First-principles data

r2SCAN predicts that a Zn atom (bonded to 4 O; 3.96 Å from the defect) at an O vacancy (charge 0; the missing O was bonded to 1 In, 1 Ga and 1 Zn; nearest metals Zn at 1.5 Å, Ga at 1.7 Å, In at 2.1 Å, Ga at 2.9 Å and Zn at 3.5 Å) in amorphous phase of In-Ga-Zn-O with 2:1:1 cation stoichiometry (remark: not checked against measurements; a learned potential made the glass; with the core hole its sign may differ) has a Zn 1s binding energy shift without final-state effects, relative to the Zn average in the defect-free film of 0.09 eV and a defect-induced initial-state shift in the Zn 1s binding energy of the same atom of -0.01 eV. r2SCAN+rVV10 predicts that single Y atom on freestanding monolayer 1H-WS2 with one W and three adjacent S atoms removed from the upper face (binding site reached from above the sheet) (remark: this method missed its lab check) has a height above the mid-plane of the sheet of 0.72 Å. rev-vdW-DF2//r2SCAN+rVV10 gives the reaction Al* + F* + CH3SH(g) → Al(SCH3)* + HF(g) at a top Al atom (originally bonded to 5 F) on α-AlF3(01-12) (CN = 5 site) (1.92 nm² slab cell) (remark: not checked against measurements) a reaction energy ΔE for taking up the ligand of 0.67 eV. r2SCAN+rVV10 predicts that t-HfO2 (P42/nmc) with 3.12% N on the anion sites and 1.56% compensating O vacancies (per O site) (fully relaxed Hf32O61N2 supercell) (remark: not checked against measurements; the tetragonal cell is distorted, and is tetragonal only on average; the atoms moved further after the cell was relaxed, which leaves some stress) has a smallest pseudocubic lattice constant of 5.051 Å, an intermediate-length cell edge in the pseudocubic setting of 5.055 Å and a longest pseudocubic axis of 5.153 Å. B2GP-PLYP-D3(BJ)//ωB97X-D3(BJ) gives the gas-phase dissociative ionization e⁻ + Mo(NMe2)2 → Mo(NMe2)⁺ + NMe2 + 2 e⁻ (remark: not checked against measurements) a thermodynamic threshold (T = 0 K) of 9.46 eV. r2SCAN predicts that an In atom (bonded to 5 O; 3.28 Å from the defect) at an O vacancy holding two H (charge 0; as two H on metals; the missing O was bonded to 3 In; nearest metals In at 2.0 Å, In at 2.1 Å, In at 2.3 Å, In at 2.8 Å and In at 3.3 Å) in a-InZnO (In:Zn = 5:1) (remark: such values missed their lab check, which had only other elements; a learned potential made the glass) has a C_Q(¹¹⁵In) of 173 MHz and a quadrupole asymmetry parameter η of 0.33. r2SCAN predicts that an O atom (bonded to 3 Ga; 2.56 Å from the defect) at interstitial H (charge -1; as H on metal; nearest metals Zn at 1.7 Å, Ga at 1.7 Å, Ga at 3.1 Å, Ga at 3.4 Å and Zn at 3.5 Å) in amorphous phase of In-Ga-Zn-O with 2:2:1 cation stoichiometry (remark: not checked against measurements; a learned potential made the glass; usually not the lowest form at this charge; without the cell's charged background, about 0.2 eV higher per unit of positive charge; with the core hole its sign may differ) has an O 1s binding energy shift without final-state effects, relative to the O average in the defect-free film of 0.29 eV and a defect-induced initial-state shift in the O 1s binding energy of the same atom of -0.02 eV. r2SCAN ΔSCF on r2SCAN+rVV10 geometries gives a Cl atom (bonded to B; one of 3 alike) of intact adsorbed BCl3 on α-cristobalite SiO2(101) with 2.4 OSiMe3 and 2.4 OH per nm² (coverage 0.61 per nm²) (remark: its lab check passed, but had no case like this; one of several forms of this termination; at best metastable, as a reacted form is lower) a BE(Cl 2p3/2) relative to E_vac of the surface prior to adsorption (single-line experimental calibration) of 204.29 eV.